Computed values

Q: What does DFT-PBEsol give for Cr2MoZn12 (I4/m) (on the lattice of Cr2MoAu12) (remark: doubtful: the average over energy may be far from the value at the Fermi level itself, and can even change the other way)?
A: The density of states N(E) averaged over approximately EF ± 0.4 eV is 0.531 states/eV per atom.

Task: estimate the rev-vdW-DF2 result for an ultrathin sheet of H2CoO2 (spins parallel).
Answer: density of states N(E) averaged over approximately EF ± 0.4 eV 0.624 states/eV per atom, near-EF spin polarization -88.26 % and largest single-site spin moment (m_max) 2.606 Bohr magnetons